1. Si: silicon with 1 C and 2 Si added, structure 416a2b: PBEsol E_rel (start = 0) -0.35 eV
2. HfO2: monoclinic HfO2 with 1 Ti added, and 1 Hf and 1 O removed, structure 601279: r²SCAN E_rel (start = 0) -0.20 eV